{"formula": "rhombohedral barium rhodium zirconium oxide (Ba4Rh3ZrO12)", "sg": "R-3m, rhombohedral", "xc": "DFT (r2SCAN)", "largest on-site spin moment (sphere-integrated) [μB]": 0.41}
{"formula": "monoclinic MnNi3Cu4 intermetallic", "sg": "C2/m, monoclinic", "xc": "DFT (r2SCAN)", "remark": "metallic, and in good metals electrons carry most of the heat", "Pugh's ductility index (B/G)": 2.65, "P-wave velocity V_P [km/s]": 5.41, "shear wave velocity [km/s]": 2.71, "Debye-averaged speed of sound [km/s]": 3.04, "T_Debye [K]": 404, "κ_min [W/(m K)]": 1.2}
{"formula": "hexagonal Zr2Ta3Ir intermetallic", "sg": "P63/mmc, hexagonal", "xc": "DFT (r2SCAN)", "unscreened free-carrier plasma energy ħω_p [eV]": 3.30, "lowest principal unscreened plasma frequency [eV]": 3.18, "lowest-energy plasmon [eV]": 19.40, "localized surface plasmon resonance quality factor −ε_1/ε_2 at 633 nm": 0.14, "solar absorptance α_s (opaque) [%]": 40, "luminous transmittance of a 10 nm thick film [%]": 18}
{"formula": "tetragonal lanthanum rhodium telluride (La5RhTe4)", "sg": "I4/mmm, tetragonal", "xc": "r2SCAN+rVV10", "shortest La–Rh bond length [angstrom]": 2.66, "shortest La–Te bond length [angstrom]": 3.22}
{"formula": "Ag2CrO5", "sg": "C2/c", "xc": "DFT (r2SCAN)", "incompressibility [GPa]": 62}
{"formula": "cubic MnRhPt6 intermetallic", "sg": "Fm-3m, cubic", "xc": "DFT (r2SCAN)", "remark": "metallic, and in good metals electrons carry most of the heat", "Pugh's ductility index (B/G)": 2.82, "P-wave velocity V_P [km/s]": 4.47, "shear wave velocity [km/s]": 2.19, "Debye-averaged speed of sound [km/s]": 2.46, "T_Debye [K]": 298, "κ_min [W/(m K)]": 0.81}
{"formula": "hexagonal iridium zinc boride (Ir2ZnB)", "sg": "P63/mmc, hexagonal", "xc": "DFT (r2SCAN)", "density of states at the Fermi level [per eV per atom]": 0.34}
{"formula": "Ni12Sn3As", "sg": "P4/mmm", "xc": "DFT (r2SCAN)", "unscreened free-carrier plasma energy ħω_p [eV]": 2.12, "lowest principal unscreened plasma frequency [eV]": 1.70, "lowest-energy plasmon [eV]": 16.98, "localized surface plasmon resonance quality factor −ε_1/ε_2 at 633 nm": 0.68, "solar absorptance α_s (opaque) [%]": 35, "luminous transmittance of a 10 nm thick film [%]": 26}
{"formula": "tetragonal TiTaCrRu intermetallic", "sg": "P4mm, tetragonal", "xc": "DFT (r2SCAN)", "Ru 4d PDOS per atom integrated over occupied states": 7.3, "occupied Ru 4d band center relative to the Fermi level [eV]": -2.94}
{"formula": "tetragonal ordered KMg0.5Cd0.5Sb", "sg": "P-4m2, tetragonal", "xc": "r2SCAN+rVV10", "Pugh's ductility index (B/G)": 1.70, "P-wave velocity V_P [km/s]": 3.45, "shear wave velocity [km/s]": 1.98, "Debye-averaged speed of sound [km/s]": 2.20, "T_Debye [K]": 208, "κ_min [W/(m K)]": 0.42}
{"formula": "Tm3Cu4Sn4", "sg": "Immm", "xc": "DFT (r2SCAN)", "density of states at the Fermi level [per eV per atom]": 0.19}
{"formula": "triclinic sodium cobalt oxide (Na4CoO4)", "sg": "P-1, triclinic", "xc": "r2SCAN+U", "incompressibility [GPa]": 58}